Computed values

We ran HSE06 on a neutral Zn vacancy (14-fold site) in MgCu2Zn10 in P-1 (26-atom cell, from the pure elements) (remark: doubtful: it includes the strain energy of another functional's geometry) and found that its defect formation enthalpy ΔHf is 0.4 eV.

We ran BEEF-vdW on neutral antisite Po on the Zn sublattice (Po_Zn) in zinc-blende ZnPo (in the polonium-rich limit, using a cell of 32 atoms) (remark: doubtful: it includes the strain energy of another functional's geometry) and found that its defect formation enthalpy ΔHf is 2.0 eV.

When a neutral Cd self-interstitial (Cdᵢ) in ZnCd₄S₄Te in Imm2, orthorhombic (30-atom supercell, referenced to the pure elements) is calculated with MACE-MPA-0+D3(BJ) (machine-learned potential), the defect formation enthalpy ΔHf is 1.3 eV.

We ran r2SCAN+SOC on a neutral vacancy on the Sn sublattice (V_Sn) in SnPd₃ in I4/mmm, tetragonal (in the palladium-rich limit, using a cell of 32 atoms) (remark: doubtful: it includes the strain energy of another functional's geometry) and found that its defect formation enthalpy ΔHf is 1.0 eV.

When a neutral vacancy on the Ag sublattice (V_Ag) in Ag₂PdCa₃ in P4/mmm, tetragonal (24-atom supercell, referenced to the pure elements) is calculated with LDA (remark: doubtful: it includes the strain energy of another functional's geometry), the defect formation enthalpy ΔHf is 0.8 eV.

When neutral antisite P on the N sublattice (P_N) (next to 3 Al and 1 Ga) in Al₆GaN₃P₄ in R3m, rhombohedral (42-atom supercell, referenced to the pure elements) is calculated with PBEsol, the defect formation enthalpy ΔHf is -0.1 eV.

We ran HSE06 on a neutral Mg vacancy in MgNiIn5 in P4/mmm (28-atom cell, from the pure elements) (remark: doubtful: it includes the strain energy of another functional's geometry) and found that its defect formation enthalpy ΔHf is 0.1 eV.

When a neutral C interstitial in Ta2Mo in P-3m1 (36-atom cell, Ta-rich) is calculated with PBEsol, the defect formation enthalpy ΔHf is -0.3 eV.

We ran r2SCAN on a neutral Al vacancy in ScIn2AlN4 in P3m1 (32-atom cell, from the pure elements) and found that its defect formation enthalpy ΔHf is 7.8 eV.

We ran HSE06 on neutral antisite As on the P sublattice (As_P) (site 3 of 3) in AlGa₆P₃As₄ in Imm2, orthorhombic (28-atom supercell, referenced to the pure elements) (remark: doubtful: it includes the strain energy of another functional's geometry) and found that its defect formation enthalpy ΔHf is 0.1 eV.

When a neutral vacancy on the Ga sublattice (V_Ga) in GaCo₂Ge in Fm3̄m, cubic (32-atom supercell, referenced to the pure elements) is calculated with BEEF-vdW (remark: doubtful: it includes the strain energy of another functional's geometry), the defect formation enthalpy ΔHf is 0.5 eV.

When a neutral La vacancy in La2Ni2Ga in Cmmm (30-atom cell, from the pure elements) is calculated with r2SCAN, the defect formation enthalpy ΔHf is 3.2 eV.

When a neutral vacancy on the Zn sublattice (V_Zn) in Zn₃Co₂Hf₃ in P31m, trigonal (24-atom supercell, referenced to the pure elements) is calculated with HSE06 (remark: doubtful: it includes the strain energy of another functional's geometry), the defect formation enthalpy ΔHf is 1.7 eV.

When a neutral Ir-on-Mg antisite in Mg3Y3IrCuZn in P3 (27-atom cell, from the pure elements) is calculated with r2SCAN+SOC (remark: doubtful: it includes the strain energy of another functional's geometry), the defect formation enthalpy ΔHf is -0.3 eV.

We ran optB88-vdW on a neutral vacancy on the Ta sublattice (V_Ta) in a sheet of AgNbTaS₄ (28-atom supercell, referenced to the pure elements) (remark: doubtful: it includes the strain energy of another functional's geometry) and found that its defect formation enthalpy ΔHf is 4.8 eV.

When neutral antisite Te on the Hg sublattice (Te_Hg) (next to 2 S and 2 Te) in Zn₂Hg₂STe₃ in Cm, monoclinic (32-atom supercell, referenced to the pure elements) is calculated with MACE-MPA-0 (machine-learned potential), the defect formation enthalpy ΔHf is 1.2 eV.